NpMnZn2O6 (space group R-3) by r2SCAN+U => enthalpy of formation -2.33 eV atom⁻¹
VGeSi (space group P3212) by DFT-r2SCAN => distance between the nearest germanium and silicon atoms 2.53 Å, distance between the nearest vanadium and silicon atoms 2.54 Å
Na2DyTmSe4 (space group P2/m) by DFT-HSE06 (remark: 4f levels left out) => calculated band gap Eg 2.64 eV
Au2CaSrBa (space group C2/m) by DFT-r2SCAN => enthalpy of formation -0.68 eV atom⁻¹
Zn2PdTa (space group P4/mmm) by DFT-r2SCAN => imaginary part of the interband dielectric function at 3 eV 13, imaginary part of the interband dielectric function at 5 eV 8.5
Nb2Ti2SrO6 (space group P4/mmm) by r2SCAN+U => Sr-4d N(EF) per eV per Sr atom 0.007, Ti-3d N(EF) per eV per Ti atom 0.29, Nb-4d N(EF) per eV per Nb atom 0.33, O-2p N(EF) per eV per O atom 0.025
Cu5AuAl2 (space group Pbam) by DFT-r2SCAN => ρλ along the worst axis 8.43 ×10⁻¹⁶ Ω m²
Cu5PdSi2 (space group Immm) by DFT-r2SCAN => elastic constant C44 61.0 GPa, elastic constant C55 52.0 GPa, elastic constant C66 41.1 GPa